Simulation summary

According to r2SCAN, orthorhombic GdLuTi₄Ir₄ (Cmmm) has an E_mix (ref. GdTi₂Ir₂ and LuTi₂Ir₂, both I4/mmm) of 0.203 meV atom⁻¹, a Poisson's ratio (Hill) of 0.393, a polycrystalline P-wave velocity of 4.266 km s⁻¹, a S-wave velocity of the polycrystalline material of 1.788 km s⁻¹ and an elastic-constant Debye temperature T_D of 225.3 K.